Calculated properties

•In≡As2O dangling bond with an added Cl, near the Al₂O₃/InAs(001) interface with In termination, site in InAs, distance to interface 2 = 0.5 Å, lower (001) face terminated by cations, next to Al₂O₃ by HSE (remark: one site in one model) => M_tot (spin) for charge state 0 0.00 μB, length of the shortest bond formed by the Cl atom, with In, charge state 0 2.483 Å, Q(Cl) from IAO analysis, charge state 0 -0.29 e
clean silicon (111) surface with its 2×2 adatom–rest-atom reconstruction, C atom (bonded to 2 H, C and S) of intact adsorbed EtSH, adsorbed at an areal density of 0.65/nm² by HSE06 ΔSCF on r2SCAN+rVV10 geometries (remark: not checked against measurements; the real surface's full reconstruction is left out; at best metastable, as a reacted form is lower; less sure, as electrons probably drifted into a level that the hole pulls down) => ΔEB(C 1s) vs. C bonded to 2 H, C and S in the free CH3CH2SH molecule -0.43 eV